Calculated properties

Rh (Fm-3m), solute Ru on the (111) surface, unreconstructed, with the B step (close-packed, with a triangular microfacet), on the vicinal (332) surface with terraces 12.3 Å wide, one Ru per 8.0 Å of step, with Ru in place of a step-edge Rh atom; DFT-PBEsol; height relative to the unrelaxed step edge: -0.15 Å; Δx from the unrelaxed step edge (+x towards the lower terrace): -0.15 Å; shortest Ru-Rh interatomic distance: 2.49 Å
W (Im-3m), solute Sn on the (110) surface, unreconstructed, with the step along [1-11], on the vicinal (5 4 -1) surface with terraces 11.6 Å wide, one Sn per 8.2 Å of step, with Sn in place of a top-layer W atom at the step's foot; DFT-PBEsol (remark: the guest largely left this site as it relaxed); height relative to the unrelaxed step edge: -1.14 Å; Δx from the unrelaxed step edge (+x towards the lower terrace): 1.90 Å; shortest Sn-W interatomic distance: 2.70 Å
ruthenium metal (P63/mmc), atomic B_ads on the (0001) face, unreconstructed, with the B step (close-packed, with a triangular microfacet), on the vicinal (01-19) surface with terraces 10.5 Å wide on average, between A and B steps in turn, one B per 8.1 Å of step, with B at the step, in an hcp hollow, bonded to 1 Ru of the step's foot and 2 Ru of the terrace; DFT-PBEsol; height relative to the unrelaxed step edge: -0.73 Å; Δx from the unrelaxed step edge (+x towards the lower terrace): 2.02 Å; shortest B-Ru interatomic distance: 2.01 Å
Mo (Im-3m), adsorbed atomic Si on the (110) surface, unreconstructed, with the step along [1-11], on the vicinal (5 4 -1) surface with terraces 11.5 Å wide, one Si per 8.1 Å of step, with Si at the step, bonded to 2 Mo of the step's foot, 1 Mo of the terrace and 1 Mo of the step's edge; DFT-PBEsol; height relative to the unrelaxed step edge: -0.32 Å; Δx from the unrelaxed step edge (+x towards the lower terrace): 2.37 Å; shortest Si-Mo interatomic distance: 2.49 Å
cobalt metal (Fm-3m), solute element Ag at the (111)-oriented free surface, unreconstructed, with the B step (close-packed, with a triangular microfacet), on the vicinal (332) surface with terraces 11.3 Å wide, one Ag per 7.3 Å of step, with Ag in place of a step-edge Co atom; DFT-PBEsol; height relative to the unrelaxed step edge: 0.27 Å; Δx from the unrelaxed step edge (+x towards the lower terrace): 0.19 Å; shortest Ag-Co interatomic distance: 2.56 Å
ruthenium monoaluminide (Pm-3m), atomic H_ads on the (110) face, unreconstructed, with the step along [1-11], on the vicinal (5 4 -1) surface with terraces 10.9 Å wide, one H per 10.3 Å of step, with H at the step, bonded to 1 Ru of the step's edge; DFT-PBEsol; minimum of the 2 distinct heights above the unrelaxed step edge: 1.01 Å; height above the unrelaxed step edge, the higher of its 2 distinct values: 1.04 Å; in-plane distance from the unrelaxed step edge towards the lower terrace, minimum of 2 distinct values: 0.48 Å; offset beyond the unrelaxed step edge, measured toward the lower terrace, greater of 2 distinct values: 0.50 Å; nearest-neighbor H–Ru distance (smaller of 2 distinct values): 1.70 Å; nearest-neighbor H–Ru distance (larger of 2 distinct values): 1.71 Å